First-principles data

Calculations on the reaction O-H* + Si2Cl6 → O-Si(SiCl3)Cl2* + HCl at a full inhibitor layer of (dimethylamino)trimethylsilane (bound by SiMe3(NMe2) + H* → SiC3H9* + C2H7N; 2.8 per nm²) on amorphous SiO2 with 4.1×10¹⁴ OH/cm² (A = 1.45 nm² per cell) with r²SCAN+rVV10 (remark: not checked against measurements; one patch of a glass that a learned potential made; the slab has a lower form) yield a TS energy relative to separated reactants of 1.93 eV, an activation barrier from the adsorbed state of 2.43 eV, a shift of the transition-state energy by the inhibitor, inhibited less uninhibited surface, each at its best site of 1.91 eV, a reaction energy from the separated reactants to the adsorbed products of 0.71 eV and a ΔE_rxn (separated reactants → separated products) of 0.93 eV.

With optB88-vdW//r²SCAN+rVV10, we obtain for the reaction Ru(EtCp)2 → C14H17Ru* + H* (by C-H scission; Ru(EtCp)2 = bis(ethylcyclopentadienyl)ruthenium) at a full inhibitor layer of 1,2-ethanedithiol (bound by ethanedithiol → C2H5S2* + ½ H2; 3.2 per nm²), less one molecule per cell, on bare (0001) face of ruthenium (A = 1.57 nm² per cell) (remark: not checked against measurements) a TS energy relative to separated reactants of -0.56 eV, an activation barrier from the adsorbed state of 0.85 eV, a shift of the transition-state energy by the inhibitor, inhibited less uninhibited surface, each at its best site of 1.11 eV and a reaction energy from the separated reactants to the adsorbed products of -1.24 eV.

With rev-vdW-DF2//r²SCAN+rVV10, we obtain for the reaction N-H* + Ru(tmm)(CO)3 → N-Ru(CO)3(tmm·H)* (Ru(tmm)(CO)3 = tricarbonyl(trimethylenemethane)ruthenium) at a full inhibitor layer of butylamine (bound by BuNH2 → C4H11N*; 1.7 per nm²) on a-Si3N4 with 4.3 NH2/nm² and 4.3 NH/nm² (A = 1.16 nm² per cell) (remark: not checked against measurements; a higher saddle may lie on the way; an unconfirmed saddle; its edge-sharing tetrahedra may be unusually reactive; one patch of a glass that a learned potential made; the slab has a lower form) a TS energy relative to separated reactants of 0.61 eV, an activation barrier from the adsorbed state of 1.29 eV and a shift of the transition-state energy by the inhibitor, inhibited less uninhibited surface, each at its best site of 0.23 eV.

Calculations on the reaction [C6H5N]H* + Hf(NMe2)4 → [C6H5N]Hf(NMe2)3* + HNMe2 (Hf(NMe2)4 = tetrakis(dimethylamido)hafnium) at a full inhibitor layer of aniline (bound by aniline + OH* → C6H6N* + H2O; 3.8 per nm²), less one molecule per cell, on non-crystalline RuO2 skin on Ru(0001) carrying 3.8 OH groups per nm² (native oxide of ruthenium, modelled) (A = 1.57 nm² per cell) with r²SCAN+rVV10 (remark: not checked against measurements; its electronic state is in doubt; one patch of a glass that a learned potential made) yield a TS energy relative to separated reactants of -0.36 eV, an activation barrier from the adsorbed state of 0.66 eV, a reaction energy from the separated reactants to the adsorbed products of -1.56 eV and a ΔE_rxn (separated reactants → separated products) of -1.35 eV.

With rev-vdW-DF2//r²SCAN+rVV10, we obtain for the reaction Ru(tmm)(CO)3 → Ru(CO)3* + tmm* (Ru(tmm)(CO)3 = tricarbonyl(trimethylenemethane)ruthenium) at a full inhibitor layer of butanethiol (bound by BuSH → C4H9S* + ½ H2; 6.1 per nm²) on bare (111) face of copper (A = 1.48 nm² per cell) (remark: not checked against measurements; a surface atom is drawn up, over an unknown barrier; from a constrained structure, not a true saddle; its electronic state is in doubt) a TS energy relative to separated reactants of 4.50 eV, an activation barrier from the adsorbed state of 4.77 eV and a shift of the transition-state energy by the inhibitor, inhibited less uninhibited surface, each at its best site of 4.50 eV.

Calculations on the reaction [C2H3O2]* + Ru(EtCp)2 → EtCp* + [C2H3O2]Ru(EtCp)* (Ru(EtCp)2 = bis(ethylcyclopentadienyl)ruthenium) at a full inhibitor layer of acetic acid (bound by AcOH + OH* → C2H3O2* + H2O; 6.7 per nm²), less one molecule per cell, on amorphous HfO2 with 6.7×10¹⁴ OH/cm² (A = 1.19 nm² per cell) with r²SCAN+rVV10 (remark: not checked against measurements; from a constrained structure, not a true saddle; one patch of a glass that a learned potential made) yield a TS energy relative to separated reactants of 3.93 eV and an activation barrier from the adsorbed state of 4.61 eV.

Calculations on the reaction MoCl5 → MoCl4* + Cl* at a full inhibitor layer of (dimethylamino)trimethylsilane (bound by SiMe3(NMe2) → SiC5H14N* + ½ H2; 2.0 per nm²) on bare (110) face of molybdenum (A = 1.54 nm² per cell) with rev-vdW-DF2//r²SCAN+rVV10 (remark: not checked against measurements; from a constrained structure, not a true saddle; the inhibitors move aside, over an unknown barrier) yield a TS energy relative to separated reactants of -5.70 eV.

Calculations on the reaction O-H* + Ru(EtCp)2 → O-Ru(EtCp)* + EtCpH (Ru(EtCp)2 = bis(ethylcyclopentadienyl)ruthenium) at a full inhibitor layer of acetylacetone (enol) (bound by Hacac + OH* → C5H7O2* + H2O; 2.8 per nm²) on wurtzite CoO(0001) with 5.7 bridging OH per nm² (a model of cobalt's native oxide) (1.40 nm² cell) with r²SCAN+rVV10 (remark: not checked against measurements; a higher saddle may lie on the way; an unconfirmed saddle; other bonds change too) yield a TS energy relative to separated reactants of 3.49 eV, an activation barrier from the adsorbed state of 4.29 eV and a shift of the transition-state energy by the inhibitor, inhibited less uninhibited surface, each at its best site of 2.65 eV.